{"compound": "monoclinic C7Mo2W5", "space_group": "No. 8", "system": "neutral H_i, 42-atom supercell, referenced to the pure elements", "method": "r2SCAN meta-GGA", "energy of formation [eV]": 0.6}
{"compound": "tetragonal O4Sb2Zn", "space_group": "No. 135", "system": "Cd_Zn, 1/4 substitution", "method": "HSE06 hybrid DFT", "calculated width of the largest electronic gap close to EF [eV]": 3.751, "calculated E_gap (HOMO-LUMO) [eV]": 3.751}
{"compound": "Sb4As2PNF2", "space_group": "Cm", "method": "revPBE+D3(BJ)", "V/N [Å^3/atom]": 20}
{"compound": "trigonal AsIMg2", "space_group": "No. 156", "system": "(11-20) surface plane, 8.2 Å thick film", "method": "DFT-LDA", "ionization potential [eV]": 5.1}
{"compound": "TiW5", "space_group": "Cmmm", "system": "(010) surface, 6.7 Å film", "method": "EAM (force field)", "surface energy [J m⁻²]": 2.7}
{"compound": "S4SeSn4Te3", "system": "2D form", "method": "DFT-LDA", "remark": "doubtful: it includes the strain energy of another functional's geometry", "mixing enthalpy ΔH_mix with respect to SnSSe and SnSTe in the same 2D structure [meV/atom]": 4.053}
{"compound": "HfNb2VC4", "space_group": "R3m", "system": "(11-20) surface, 4.7 Å film", "method": "r2SCAN meta-GGA", "workfunction [eV]": 3.9}
{"compound": "Al2AsSb", "space_group": "P3m1", "system": "(11-20) surface, 8.4 Å film", "method": "DFT (PBE)", "remark": "doubtful: it includes the strain energy of another functional's geometry", "surface energy [J m⁻²]": 0.5}